DFT results

| crystal | symmetry | system | method | remark | result |
|---|---|---|---|---|---|
| Ge2Ir | C2/m | (010) surface, Ge2Ir-terminated, with Ge2Ir beneath | r²SCAN | - | displacement of surface iridium atoms away from the middle of the slab -0.26 Å |
| AsO4P | Pnma | - | r2SCAN+rVV10 | - | formation energy from the elements -1.92 eV per atom |
| ordered ferroelectric Hf0.5Zr0.5O2 | - | helium interstitial migration, neutral charge state | HSE | this method missed its lab check | migration barrier in the (0 1 0) plane 1.48 eV |
| CdSc2Se4 | Fd-3m | missing selenium atom, at the chemical potential limit most favorable to the defect | r2SCAN+rVV10 with HSE06 band edges | further charges may be stable | E_form at the VBM (q = +2) -0.25 eV; E_form at the VBM (q = 0) 1.76 eV |
| O14PtSi2Sr8 | C2 | silicon-site aluminum | r2SCAN with HSE06 band edges | further charges may be stable | (-/0) CTL above the VBM 0.98 eV; (-/0) CTL below the CBM 3.05 eV |
| FeS6Ta2 | Cm | - | r2SCAN+rVV10 | - | monolayer EA 4.69 eV; layer thickness between outermost atomic planes 3.01 Å; monolayer strain on release from the crystal 0.0 %; interlayer distance in the bulk crystal 6.11 Å; shortest interatomic distance between layers 3.56 Å |
| Se3V2 | P21/m | (10-1) surface, Se-terminated, with Se and VSe beneath | r²SCAN | - | surface energy 0.23 J/m² |
| B2Ni2Y | C2/c | (11-1) surface, Y-terminated, with Ni beneath | r²SCAN | - | surface energy 1.82 J/m² |
| N4Na2O12Pd | P21/c | (010) surface, terminated by half a layer of O, with N, 2 O, half a layer of O, O, N, Na, O, Pd, O, Na, N, O, 2 O, 2 O, N, N, 2 O, 2 O and O beneath | r²SCAN | - | energy of occupied surface states above the valence band maximum 0.39 eV; directionally averaged tensile surface stress 0.1 N/m |
| cubic Sc2O3 | Ia-3 | interstitial Fe | DD-RSH-CAM | further charges may be stable | PL FWHM (300 K, electron capture, initial charge +3) 0.73 eV |
| MoNCl3 | P-1 | - | r2SCAN+rVV10 | - | interlayer distance in the bulk crystal 6.71 Å; shortest interatomic distance between layers 3.30 Å |
| Ru3Ta | Pm-3m | (111) surface, Ru3Ta-terminated, with Ru3Ta beneath | r²SCAN | - | directionally averaged tensile surface stress 2.5 N/m |